Formula & Symmetry & Functional & Result \\
\hline
NaAgSnBr4 & Imma & r²SCAN+rVV10 & computed band gap 2.54 eV \\
cubic Cu6IrO8Br & Fm-3m, cubic & r2SCAN meta-GGA & sizes of spin moments (with spin-orbit coupling, Cu) 0.56 μB \\
cubic trinickel tetrasulfide & Fd-3m, cubic & HSE06 hybrid DFT & computed gap of one spin 1.64 eV \\
La3InO3 & C2/m & r2SCAN meta-GGA & states at the Fermi level per eV per atom of its element (La 5d) 0.14; states at the Fermi level per eV per atom of its element (La 4f) 0.031; states at the Fermi level per eV per atom of its element (In 5s) 0.013; states at the Fermi level per eV per atom of its element (In 5p) 0.47; states at the Fermi level per eV per atom of its element (O 2p) 0.024 \\
rhombohedral CoIr & R-3m, rhombohedral & r2SCAN meta-GGA & interband ε2 (3 eV) 18; interband ε2 (5 eV) 6.5 \\
tetragonal La2NbO5 & I4/m, tetragonal & r2SCAN meta-GGA & distance to the next valence band 0.71 eV \\
CsBiCuF6 & P1 & r²SCAN shifted to the HSE06 gap & refractive index at 589 nm (at 28° from c) 1.48; refractive index at 589 nm (at 32° from b) 1.51; refractive index at 589 nm (at 37° from a) 1.52 \\
monoclinic C6H24Br2N4O2 & P21/c, monoclinic & r²SCAN+rVV10 & electron mass (at 2° from a) 0.69 m_e; electron mass (along b) 0.91 m_e; electron mass (at 2° from the normal to the ab plane) 1.7 m_e \\
CsCl-type TlI & Pm-3m & r²SCAN+rVV10 & mean electron effective mass 0.35 electron masses \\
Lu2Mo3O12 & C2/c & r2SCAN meta-GGA & electrons per atom (filled shells, Lu 5d) 1.1; band centre from the valence band top (filled shells, Lu 5d) -3.05 eV; electrons per atom (filled shells, Lu 4f) 14; band centre from the valence band top (filled shells, Lu 4f) -1.73 eV; electrons per atom (filled shells, Mo 4d) 3.4; band centre from the valence band top (filled shells, Mo 4d) -3.95 eV \\
tetragonal V3Cr2Au & P4/mmm, tetragonal & r2SCAN meta-GGA & absorption of a small sphere in water (400 to 700 nm) 8.9 μm²/μm³; absorption of a small sphere in water (700 to 1350 nm) 4.0 μm²/μm³ \\
Ba3NiSb2O9 & P-3m1 & HSE06 hybrid DFT & sizes of the largest moments within atomic spheres (Ni) 1.74 μB \\
triclinic Nb12MoO33 & P1, triclinic & r²SCAN shifted to the HSE06 gap & onset of direct absorption at 1 per μm 4.08 eV; computed onset above band gap 0.65 eV; onset of direct absorption at 10 per μm 4.48 eV; direct absorption at 589 nm 0.00 per μm; efficiency of an ideal solar cell 0.5 μm thick by direct absorption 0.1 % \\
tetragonal Au5Zn & P4/mmm, tetragonal & r2SCAN meta-GGA & unscreened plasma energy of free electrons 8.17 eV; least unscreened plasma energy over polarisations 7.95 eV; plasmonic quality −ε1/ε2 at 633 nm 5.0; sunlight absorbed by an opaque piece 18 %; daylight through a 10 nm film 55 %; width of hyperbolic range 0.00 eV \\
rhombohedral Y2Co3Ru & R-3m, rhombohedral & r2SCAN meta-GGA & mean Bader basin volume (Y) 14.6 Å³; mean Bader basin volume (Co) 15.8 Å³; mean Bader basin volume (Ru) 20.8 Å³ \\
orthorhombic CoV2O6·2H2O & Pnma, orthorhombic & r²SCAN+U & hole mass (along a) 31 m_e \\
tetragonal MgZr2Co3 & P4/mmm, tetragonal & r2SCAN meta-GGA & resistivity times mean free path along worst axis 43.5 ×10⁻¹⁶ Ω m² \\
monoclinic Ca3PdZn3 & C2/m, monoclinic & r2SCAN meta-GGA & unscreened plasma energy of free electrons 3.72 eV; least unscreened plasma energy over polarisations 2.67 eV; lowest plasmon 10.95 eV; plasmonic quality −ε1/ε2 at 633 nm 1.1; sunlight absorbed by an opaque piece 29 %; daylight through a 10 nm film 40 % \\
orthorhombic MgRuAl4 & Pmma, orthorhombic & r2SCAN meta-GGA & plasma frequency 3.84 eV; rms Fermi velocity 5.98 ×10⁵ m/s; resistivity times mean free path 21.9 ×10⁻¹⁶ Ω m²; lowest plasma frequency 3.66 eV; highest plasma frequency 4.09 eV; resistivity times mean free path along best axis 19.8 ×10⁻¹⁶ Ω m² \\
monoclinic Ca2RuSi2 & C2/m, monoclinic & r2SCAN meta-GGA & states at the Fermi level 0.46 per eV per atom \\
Zr4GaC2Sb & P-6m2 & r2SCAN meta-GGA & resistivity times mean free path along worst axis 43.1 ×10⁻¹⁶ Ω m² \\
rhombohedral Th2RuCl2 & R-3m, rhombohedral & HSE06 hybrid DFT & computed band gap 0.00 eV \\
cubic Sr2MnAlO6 & Fm-3m, cubic & HSE06 hybrid DFT & sizes of the largest moments within atomic spheres (Mn) 2.50 μB; sizes of the largest moments within atomic spheres (O) 0.19 μB \\
monoclinic CaCuScTe3 & P21/m, monoclinic & r²SCAN+rVV10 & electron density of states mass 0.86 m_e; effective density of conduction states at 300 K 2e+19 per cm³; distance to the next conduction band 0.26 eV; hole mass 0.46 m_e; hole density of states mass 0.80 m_e; effective density of valence states at 300 K 1.8e+19 per cm³ \\